DFT results

At the DFT-r2SCAN level, Cu5ZnGe in C2/c shows a volume of 12.6 Å³ per atom.